GeO6Se2 (space group P21/c, #14), neutral vacancy on the O sublattice (VO), Wyckoff position 4e at (0.28, 0.16, 0.98), O-rich limit; r2SCAN; formation energy: 3.13 eV
MoRu3 (space group P-6m2), neutral Ru vacancy, site 1b at 0 0 0.5, Ru-rich; r2SCAN; formation energy: 2.67 eV
trirutile magnesium ditantalate, neutral vacancy on the O sublattice (VO), Wyckoff position 8j (0.3, 0.3, 0.32), O-rich limit; r2SCAN; formation energy: 6.93 eV
hashemite (barium chromate(VI)), neutral vacancy on the Cr sublattice (VCr), chromium chemical potential at its upper limit; r2SCAN; formation energy: 10.27 eV
ordered Mg0.25Zn0.75Se (space group P-43m, #215), neutral vacancy on the Mg sublattice (VMg), magnesium chemical potential at its upper limit; r2SCAN; formation energy: 5.13 eV
CuO4PTl (space group C2/c, #15), neutral vacancy on the P sublattice (VP), phosphorus chemical potential at its upper limit; r2SCAN; formation energy: 11.08 eV
orthorhombic copper metagermanate, neutral vacancy on the O sublattice (VO), Wyckoff position 4j (0.08, 0.5, 0.22), O-rich limit; r2SCAN+rVV10; formation energy: 3.39 eV
Ba4BiInO8 (space group Cmmm, #65), neutral vacancy on the Bi sublattice (VBi), bismuth chemical potential at its upper limit; r2SCAN; formation energy: 8.12 eV
Ti6PdAl3 (space group P21/m), neutral Ti vacancy, site 2e at 0.6 0.25 0.23, Ti-rich; r2SCAN; formation energy: 1.87 eV
ordered Hf0.5Zr0.5O2 (space group Cmmm, #65), neutral vacancy on the O sublattice (VO), Wyckoff position 4j (0, 0.19, 0.5), O-rich limit; r2SCAN; formation energy: 7.24 eV
CuHg2AlS4 (space group I-4), neutral Hg vacancy, site 2c at 0 0.5 0.25, Hg-rich; r2SCAN; formation energy: 1.14 eV
C3Sc4 (space group I-43d, #220), neutral vacancy on the C sublattice (VC), carbon chemical potential at its upper limit; r2SCAN; formation energy: 2.40 eV
BiPd (space group P63/mmc, #194), neutral vacancy on the Pd sublattice (VPd), palladium chemical potential at its upper limit; r2SCAN; formation energy: 0.75 eV
lanthanum copper oxysulfide (LaCuOS) (space group P4/nmm, #129), neutral vacancy on the Cu sublattice (VCu), copper chemical potential at its upper limit; r2SCAN; formation energy: 0.19 eV
Ce2N2Se (space group P-3m1, #164), neutral vacancy on the N sublattice (VN), nitrogen chemical potential at its upper limit; r2SCAN; formation energy: 1.53 eV
S4SbV (space group C2/m, #12), neutral vacancy on the Sb sublattice (v_Sb), antimony chemical potential at its upper limit; r2SCAN+rVV10; formation energy: 2.92 eV
gallium sesquisulfide (Ga2S3) (space group Imm2, #44), neutral vacancy on the Ga sublattice (VGa), gallium chemical potential at its upper limit; r2SCAN; formation energy: 3.78 eV
Cu2Mg (space group Fd-3m, #227), neutral vacancy on the Cu sublattice (VCu), copper chemical potential at its upper limit; r2SCAN; formation energy: 1.22 eV
CoO6Sr2Te (space group P21/c, #14), neutral vacancy on the Sr sublattice (VSr), strontium chemical potential at its upper limit; r2SCAN+U; formation energy: 8.80 eV
In5NdRh (space group P4/mmm, #123), neutral vacancy on the Nd sublattice (VNd), neodymium chemical potential at its upper limit; r2SCAN; formation energy: 2.68 eV
CGeV3 (space group Cmcm, #63), neutral vacancy on the vanadium sublattice (v_V), Wyckoff site 8f, x = 0, y = 0.37, z = 0.05, V-rich chemical potential; r2SCAN; formation energy: 2.70 eV
cubic perovskite barium lithium fluoride, neutral vacancy on the F sublattice (VF), fluorine chemical potential at its upper limit; r2SCAN; formation energy: 6.97 eV
chalcopyrite copper aluminum sulfide, neutral vacancy on the Cu sublattice (VCu), copper chemical potential at its upper limit; r2SCAN; formation energy: 0.74 eV
Co4Si7Zr4 (space group I4/mmm, #139), neutral vacancy on the Co sublattice (VCo), cobalt chemical potential at its upper limit; r2SCAN; formation energy: 1.91 eV